DFT results

AsPO₂F₂ (P1)
functional: SevenNet-0+D3(BJ) (machine-learned potential)
remark: doubtful: the cell and its end members may not have kept one structure
energy relative to the composition-weighted average of AsOF and POF in their Cc forms: -7.222 meV per atom